Computed values

1. Ba₂TeSe (#129), 2 + 2 superlattice: DFT-LDA hole mass (harmonic mean over directions) 0.376 m_e
2. WSeTe, nanosheet: PBE+D3(BJ) formation energy -0.2 eV/atom
3. Ta₂Nb₂AsP₃ (#8), 1 + 1 superlattice: MACE-MPA-0 (machine-learned potential) shear modulus (Hill average) 117.8 GPa, Young's modulus (Hill average) 297.2 GPa, highest zone-centre vibration of the computed cell 325.5 cm⁻¹, Poisson's ratio (Hill average) 0.262, longitudinal speed of sound in a polycrystal 6.262 km/s, transverse speed of sound in a polycrystal 3.559 km/s
4. SnPbSeTe (#123): DFT (PBEsol) (remark: doubtful: it includes the strain energy of another functional's geometry) formation energy -0.3 eV/atom
5. GeScSbSe₄, nanosheet: PBE+D3(BJ) formation energy -0.4 eV/atom
6. TaWMo2As2P2 (Pmm2), 2 + 2 superlattice: SevenNet-l3i5 (machine-learned potential) formation energy -0.5 eV/atom
7. MoSe2, sheet, two layers, parallel, Se over Se: PBE+D2 binding energy of the two layers 0.223 J/m²
8. ZrCl, nanosheet, two layers, parallel, Cl over Cl: DFT-LDA work function 4.1 eV
9. Ba₄BiSb (#107), 1 + 1 superlattice: PET-OMAD-S (machine-learned potential) formation energy -0.8 eV/atom
10. HfNbVTiSi₈ (#38), 2 + 2 superlattice: DFT (PBEsol) volume 14 Å³/atom
11. TaS₂, nanosheet: rev-vdW-DF2 density of states within about 0.2 eV of the Fermi level 0.526 states/eV per atom
12. ScLuO3 (P3m1): MACE-MPA-0 (machine-learned potential) elastic constant C11 268.2 GPa, elastic constant C12 147.4 GPa, elastic constant C13 107.9 GPa, elastic constant C33 189.9 GPa, elastic constant C44 85.76 GPa, highest zone-centre vibration of the computed cell 519.2 cm⁻¹